Simulation summary

* tetragonal MoSi$_2$ [I4/mmm], Si interstitial (Si$_{i}$): RPBE (remark: the same calculation in r2SCAN missed its lab check on diffusion in compounds; may not be converged with the cell's size) activation energy of diffusion, formation plus migration (in the basal plane, stoichiometric crystal at 300 °C) 5.20 eV
* single W adatom on the Si-terminated C11b WSi$_2$(101) surface, bulk-truncated surface, most stable termination: DFT (PBEsol) (remark: the same calculation in r2SCAN missed its lab check on pure metals' adatoms; this ideal face wouldn't be stable in equilibrium; may not be converged with the cell's size) activation energy of diffusion, formation plus migration (along [010], stoichiometric crystal at 300 °C) 3.16 eV